Calculated properties

## bilayer of α-In2Se3-type In2S3 (fourfold side down) on α-In2Se3-type In2S3 (fourfold side up) midway between AcBbA BcCaB and AcBbA CaAbC stacking, sites lettered from the bottom, anions in capitals, in an applied vertical field D/ε0, positive upward, atoms held fixed
r²SCAN+rVV10 results
remark: not checked against measurements
energy relative to AcBbA BcCaB stacking at 2 V/nm: 20.45 meV per unit cell